the fcc Rh(111) / C49 ZrSi2(001) junction, listed from the bottom up, matched at 17:4 surface cells, strained by up to 2.2%, each crystal's close-packed rows turned from the last one's by 11° / DFT (r2SCAN) (remark: this method missed its lab check; an idealized interface; it has moments that may be an artifact) / work of adhesion between lower rhodium and upper ZrSi₂ 3.82 J m-2
the fcc Au(111) / fcc Rh(111) junction, listed from the bottom up, matched at 13:16 surface cells, strained by up to 1.1%, each crystal's close-packed rows turned from the last one's by 14° / DFT (r2SCAN) (remark: this method missed its lab check; an idealized interface; it has moments that may be an artifact) / Au/Rh work of adhesion, Au lower and Rh upper 2.45 J m-2
the hcp Ru(0001) / C11b WSi2(110) junction, listed from the bottom up, matched at 3:1 surface cells, strained by up to 2%, close-packed rows parallel / RPBE (remark: the same calculation in r2SCAN missed its lab check; an idealized interface) / work of adhesion between lower ruthenium and upper WSi₂ 4.27 J m-2
N-terminated rock-salt TiN(111) / bcc W(110) junction, listed from the bottom up, matched at 9:10 surface cells, strained by up to 0.9%, close-packed rows parallel / DFT (PBEsol) (remark: the same calculation in r2SCAN missed its lab check; an idealized interface) / W_adh for TiN (bottom)/W (top) 5.46 J m-2
bcc Mo(110)/4-atomic-layer hcp Re(0001)/bcc Mo(110) sandwich, listed from the bottom up, matched at 14:15:14 surface cells, strained by up to 0.9%, each crystal's close-packed rows turned from the last one's by 11° then 11° / DFT (PBEsol) (remark: the same calculation in r2SCAN missed its lab check; an idealized interface) / work of adhesion between the rhenium and the upper molybdenum 5.08 J m-2
interface between hcp Re(0001) and hcp Ru(0001), listed from the bottom up, strained by up to 1%, close-packed rows parallel / RPBE (remark: the same calculation in r2SCAN missed its lab check; an idealized interface) / Re/Ru work of adhesion, Re lower and Ru upper 5.12 J m-2
the C54 TiSi2(001) / 3 atomic planes of N-terminated rock-salt TiN(111) / bcc Mo(110) junction, listed from the bottom up, matched at 7:18:20 surface cells, strained by up to 3.1%, each crystal's close-packed rows turned from the last one's by 15° then 0°, with a the shortest axis and c the longest / RPBE (remark: the same calculation in r2SCAN missed its lab check; an idealized interface) / work of adhesion (between the lower TiSi2 and the TiN) 2.04 J/m² / Wad between the TiN and the upper Mo 3.71 J m-2
the coincidence interface of Rh(111) with N-terminated wurtzite AlN(000-1), matched at 4:3 surface cells, rotated by 30°, AlN strained by -0.1% and -0.1% / RPBE (remark: the same calculation in r2SCAN missed its lab check; an idealized interface) / interfacial work of adhesion 2.46 J m-2
Rh2Si-terminated MnP-type RhSi(101) / 4 atomic planes of hcp Ru(0001) / Rh2Si-terminated MnP-type RhSi(101) junction, listed from the bottom up, matched at 3:12:3 surface cells, strained by up to 2.8%, close-packed rows parallel, the two leads twinned / RPBE (remark: the same calculation in r2SCAN missed its lab check; an idealized interface) / Wa(Ru/top RhSi) 3.00 J m-2
the coincidence interface of Si-terminated CoSi2(111) with Si-terminated 3C-SiC(111), matched at 9:13 surface cells, rotated by 13.9°, SiC strained by 1.5% and 1.5% / DFT (PBEsol) (remark: the same calculation in r2SCAN missed its lab check; an idealized interface; its electronic or magnetic state is unsure) / interfacial work of adhesion 3.29 J m-2
bcc Mo(110) / 1 atomic plane of bcc Ta(110) / bcc Mo(110) junction, listed from the bottom up, strained by up to 3.1%, close-packed rows parallel / DFT (r2SCAN) (remark: this method missed its lab check; an idealized interface) / work of adhesion between the tantalum and the upper molybdenum 6.09 J m-2
junction of face-centered cubic copper (111) with RuAl(110) in the CsCl structure, listed from the bottom up, matched at 12:5 surface cells, strained by up to 1.9%, each crystal's close-packed rows turned from the last one's by 5° / DFT (r2SCAN) (remark: this method missed its lab check; an idealized interface; it has moments that may be an artifact) / work of adhesion between lower copper and upper RuAl 3.29 J m-2